{"formula": "Cu2InAl3", "sg": "Fmm2", "case": "(110) surface, 8.6 Å film", "xc": "PBE+rVV10L", "computed band gap [eV]": 0.00}
{"formula": "Hf3O8", "sg": "Cmmm", "case": "(010) surface, 16.8 Å film", "xc": "PBE", "work function [eV]": 6.78}
{"formula": "MnCoAs(100) surface", "sg": "Pmm2", "case": "5.3 Å film", "xc": "PBEsol", "surface energy [J/m²]": 1.59}
{"formula": "VInB2O6", "sg": "R-3", "xc": "PBE", "net moment [μB per atom]": 0.20}
{"formula": "CrTaO4 (chromium tantalate)", "sg": "Cmmm", "xc": "PBE", "lattice constant a [Å]": 6.519, "lattice constant b [Å]": 6.640, "lattice constant c [Å]": 3.074, "density [g/cm³]": 7.411, "mean distance to the nearest neighbour [Å]": 1.996, "shortest distance between two atoms [Å]": 1.985}
{"formula": "ordered Al0.5Ga0.5N(11-20) surface", "sg": "P3m1", "case": "7.9 Å film", "xc": "PBE0@PBE", "electron affinity [eV]": 2.81}
{"formula": "HgSbS2Cl", "sg": "Pnma", "xc": "PBE", "hole mass (harmonic mean over directions) [m_e]": 1.353}
{"formula": "ordered In0.5Ga0.5S", "sg": "R3m", "case": "2D slab, 2 layers", "xc": "PBE+D3(BJ)", "remark": "doubtful", "electron affinity [eV]": 4.85}
{"formula": "ordered W0.2Mo0.8(010) surface", "sg": "Fmmm", "case": "6.6 Å film", "xc": "LDA", "surface energy [J/m²]": 3.36}
{"formula": "Sn3SiGe4", "sg": "P-43m", "xc": "RPBE", "remark": "doubtful: it includes the strain energy of another functional's geometry", "energy of mixing from SiGe and SnGe in the F-43m structure [meV/atom]": 31.97}
{"formula": "NiTi", "case": "thin film exposing the (010) face, about 10 Å thick", "xc": "PBEsol", "computed band gap [eV]": 0.00}
{"formula": "CsGaS2-mC16", "sg": "C2/c", "case": "neutral Ga vacancy, 32-atom cell", "xc": "HSE06", "computed widest gap near the Fermi level [eV]": 2.350, "computed gap between filled and empty levels [eV]": 1.221, "net spin moment of the cell [μB]": 1, "largest spin moment on one atom [μB]": 0.373}